Simulation summary

- V3W2Mo3 [Immm], (100) facet, 6.1 Å film: AM05 work function 3.5 eV
- Sc5AuAl4 [P4/mmm], (101) facet, 9.9 Å film: DFT (LDA) work function 3.8 eV
- NbMoSi [P-62m], (10-10) facet, 11.9 Å film: DFT-r2SCAN work function 4.3 eV
- Ca2MgCu4 [I4/mcm], (101) facet, 15.0 Å film: DFT-PBEsol work function 3.5 eV
- AgCuNiSn [R-3m], (10-10) facet, 3.8 Å film: HISS work function 4.0 eV
- CaCu2Si [R-3m], (10-10) facet, 7.1 Å film: SCAN+rVV10 work function 3.9 eV
- TiRh3, (111)-cut slab, about 13 Å thick, with Ir for the outermost Rh: DFT-HSE06 work function 4.9 eV
- ordered MoP1.5As0.5 [Cm], (010) facet, 4.7 Å film: DFT-HSE06 work function 4.3 eV
- ErHCl [R-3m], sheet, 1 layer: HSE06+D3(BJ) (remark: doubtful) work function 3.0 eV
- HfPdCuIn [F-43m], (110) facet, 6.8 Å film: TM work function 4.3 eV
- Sc3Pd2In3 [P-62m], (10-10) facet, 19.2 Å film: DFT-HSE06 work function 3.6 eV
- Sc2SbS [R-3m], (10-10) surface, 9.9 Å film: DFT-r2SCAN work function 3.9 eV